Calculated properties

When Pd2Al [Pnma] is calculated with DFT (PBEsol), the formation energy is -0.8 eV/atom.